Simulation summary

the RPA on formation and cohesion (on r2SCAN's orbitals) gives Ga₂SnBr₆ [R3] (remark: from white Sn) an E_f (RPA) of -0.85 eV/atom.
r2SCAN+rVV10 predicts that HgGeTe [Imm2] has a magnetic moment of 0.00 Bohr magnetons per atom.
r2SCAN+rVV10 predicts that Pr₄SbTe₃ [I4/mmm] has a volume per atom of 32.7 Å³/atom.
r2SCAN+U gives Lu₇ZrW₈O₃₂ [P1] a volume per atom of 11.7 Å³/atom.
r²SCAN gives Y₁₂Cu₅Sb [Immm] a magnetic moment of 0.00 Bohr magnetons per atom.
r²SCAN gives Ti5Al2Sn [I4/mmm] (remark: the magnetic order is undecided) a magnetic moment of 0.00 Bohr magnetons per atom.
HSE06 predicts that Ba₂H₃I [P3̄m1] has a computed smallest direct gap of 3.55 eV and a computed band gap including spin-orbit coupling of 3.15 eV.
r2SCAN+rVV10 gives Mg₃Pd₄Si [P4/mmm] a weighted surface energy of the Wulff shape of 1.306 J/m², a flatness of the Wulff construction of 1, an elongation of the equilibrium crystal shape of 1.01, a sphericity of the Wulff shape of 0.92 and an E_form (5 nm NP) of -0.465 eV/atom.
r2SCAN+rVV10 predicts that half-Heusler CePdBi has a mass density of 9.51 g/cm3, an E_hull (compound itself excluded from the hull) of -71 meV per atom and an E_coh of 4.78 eV/atom.
r²SCAN gives the (110) facet of La₈Ir₂₄Ga₁₅Bi [Cmm2] a surface energy of 1.43 J/m².
r²SCAN gives Ta₆Cr₃Co₃C₂ [Imm2] a largest local moment of 1.65 μB, a spontaneous magnetization of 0.31 T and a Fermi-level spin polarization magnitude of 12 %.
PET-MAD, by classical dynamics predicts that scheelite CaWO₄ (element: O, temperature: 1200, vacancies: 2) has a log10 O self-diffusivity (or upper limit) in MD simulations with a universal machine-learned force field at T = 1200 K and 2% O-site vacancy concentration of -7.47 cm²/s, a base-10 logarithm of the oxygen ion conductivity (or its upper limit) at 1200 K with 2% vacancies on the oxygen sublattice from molecular dynamics using a universal machine-learning potential of -2.01 S/cm and an activation energy for O diffusion with 2% O vacancies from MD with a universal potential of 0.80 eV.
r²SCAN predicts that Cd₂SeO₅ [C2/c] has an E_f of -0.95 eV/atom.
r2SCAN, against HSE06's band edges gives gallium at the zinc position in wurtzite-derived Zn₂PN₃ a defect donor level below the conduction band edge of 0.12 eV, an acceptor level position above Ev of 4.13 eV and an ionisation energy of the defect's deepest level with respect to the closer band edge of 0.12 eV.
the study of adsorption in the RPA (on RPBE's orbitals and structures) predicts that the (111) facet of TaRu₃ [Pm3̄m] (sites: 2) has a RPA site-preference energy of CO (top minus best other site) of 0.11 eV.
r²SCAN predicts that Mg₄Ni [I4/m] has a computed bandgap of 0.00 eV.